According to r²SCAN, Mn15FeV4N20 (space group No. 81) has a mean atomic volume of 11 Å^3/atom. At the HSEsol level, Mg3Zn8AlTe12 (space group No. 1) shows a magnetization M of 0.0 μB per atom. According to r2SCANh, Ca5Ge2Te2 (space group No. 64) has a mean atomic volume of 28 Å^3/atom. According to r2SCAN+U, Sr3Cu2Mo4O16 (space group No. 81) has a mean atomic volume of 14 Å^3/atom. At the r²SCAN level, a (20-1)-oriented surface of Li11Nb3WO15(O2) (space group No. 8) shows a surface energy of 0.6 J/m^2. At the r²SCAN level, Sm2LuAu3Sb4 (space group I-42d) shows a heat of formation of -0.9 eV per atom. According to r²SCAN, CsBaSrLaMg4Be4Al8N16 (space group I-4) has a heat of formation of -1.2 eV per atom. At the r²SCAN level, a (111)-oriented surface of NiIrGe2 (space group No. 31) (NSP calculation) shows a surface energy of 1.7 J/m^2. According to r²SCAN, Zr5In4 (space group I4/mmm) (no spin) has a crystallographic density Dx of 7.43 g/cm^3, a cohesive energy Ec of 4.46 eV per atom and a total density of states (TDOS) at EF of 0.762 per eV per atom. According to HSE06 with spin-orbit coupling where it matters, at 300 K, Cd3(BO3)2 (space group Pnnm) (carriers: electrons) has an electron density-of-states effective mass (HSE06) of 0.39 m₀. In the lab, Re (P63/mmc) shows a cohesive energy of 775 kJ/mol (atomization enthalpy at 0 K). In the lab, Re (hexagonal, P63/mmc) shows a density of 21.04 g/cm³ (293 K). According to r²SCAN, hexagonal close-packed Re (NSP calculation) has a crystallographic density Dx of 21.06 g/cm^3, a cohesive energy Ec of 7.39 eV per atom and a total density of states (TDOS) at EF of 0.709 per eV per atom. At the the study of a defect (r2SCAN+rVV10, against HSE06's band edges) level, H_i in BeAlGe2AsTe (space group No. 156) shows an E_f(defect) at EF = (EV + EC)/2 for the most favorable chemical potentials of 1.34 eV. According to r²SCAN, the (21-32) surface of Fe2Co (space group P-3m1) has an electron work function of 4.2 eV. According to r²SCAN, Ir5Sn4Po2 (space group P-3m1) has a mean atomic volume of 22 Å^3/atom. At the HSE level, SrMn3GaAl7Te16 (space group No. 1) (remark: the magnetic order is undecided) shows a highest magnetic moment on any atom of 4.54 μ_B, a saturation magnetic polarisation Js of 0.06 T and a ferromagnetic stabilization energy relative to the lowest competing magnetic order of -2 meV per magnetic atom. At the r2SCAN, without spin-orbit coupling, over all directions level, ZnBe2S3 (space group Cc) shows an average electron effective mass of 0.40 m₀.